Task: estimate the r²SCAN+U+rVV10 result for Ni3Ge2O5(OH)4 [P31m, #157].
Answer: formation enthalpy -1.44 eV atom⁻¹

Q: What does HSE06 hybrid DFT give for LuBi3O6 [R-3, #148]?
A: The electronic contribution to the dielectric constant is 4.67, the frequency of the softest optical mode at the Brillouin-zone center is 38 cm⁻¹ and the highest zone-centre phonon wavenumber with the longitudinal-optical (LO) correction is 644 cm⁻¹.

Task: estimate the HSE06 hybrid DFT result for AgZnGaTe3 [I-42d].
Answer: theoretical smallest direct gap 1.38 eV

Q: What does the study of a defect (r²SCAN, against HSE06's band edges) give for nitrogen at an interstitial site (N_i) in wurtz-stannite Cu2CdSiS4?
A: The E_form (mid-gap Fermi level, growth conditions favoring the defect) is 3.08 eV and the formation energy of the interstitial with the Fermi level at midgap, referenced to the pure element is 1.93 eV.

Q: What does r²SCAN+rVV10 give for Ag16Hg7Sn8TaSe32 [Cm, #8]?
A: The largest site-resolved magnetic moment is 0.21 μ_B, the saturation magnetisation μ_0M_s is 0.00 T and the E(lowest non-FM order) − E(FM) is -10 meV per magnetic atom.

Task: estimate the the study of a defect (r²SCAN, against HSE06's band edges) result for B on Si's site in KSi2P3 [C2/c].
Answer: E_form (mid-gap Fermi level, growth conditions favoring the defect) 1.33 eV

Task: estimate the r²SCAN+rVV10 result for CON2S2 [P212121].
Answer: theoretical band-gap energy 2.42 eV

Q: What does r2SCAN meta-GGA give for Ni2PtGa [P4/mmm, #123]?
A: The mass per unit volume is 12.70 g/cm^3, the E_compound − E_competing phases is -16 meV/atom, the crystal binding energy relative to isolated atoms is 4.85 eV atom⁻¹ and the electronic DOS g(E_F) is 0.46 per eV per atom.

Task: estimate the HSE06 hybrid DFT result for CaMgS2 [R-3m, #166].
Answer: formation enthalpy -1.93 eV atom⁻¹

Task: estimate the r2SCAN meta-GGA result for carbon at an interstitial site (C_i) in Zn4Te3Se [P-43m, #215].
Answer: binding energy of a single interstitial C atom -4.90 eV, relaxation volume Ω_rel of an interstitial carbon atom 16.5 Å3 and net spin moment change of the simulation cell after inserting one carbon atom 2 μ_B

Task: estimate the r2SCAN meta-GGA result for the (221) face of CuAl [Pm-3m, #221].
Answer: work function Φ 4.46 eV

Task: estimate the r²SCAN+rVV10 result for the (100) surface of RaTaO2N [P4/mmm] (atoms: as cut).
Answer: semilocal ionization energy 3.05 eV and electron affinity E_ea calculated with a semilocal XC functional 2.36 eV

Task: estimate the r²SCAN+U (on a learned potential's structures, which DFT didn't relax again where its forces were small, with any size correction from that potential's own relaxations) result for Ni2SiO4 [Fd-3m] (ion: Li, by: interstitial, directions: 1).
Answer: diffusion barrier of interstitial lithium along the most favourable path 0.312 eV

Task: estimate the the study of adsorption in HSE06 (starting from r²SCAN's structures) result for the (0001) face of Zr8C5 [R-3m, #166].
Answer: HSE06 adsorption energy of CO -3.647 eV

Task: estimate the HSE06 hybrid DFT result for CdInSbTe [Pmn2_1, #31].
Answer: theoretical smallest direct gap 0.78 eV and theoretical SOC-corrected band gap 0.56 eV

Q: What does r2SCAN meta-GGA give for CaNbPd6 [P4/mmm, #123]?
A: The atomic volume is 16.1 Å^3/atom.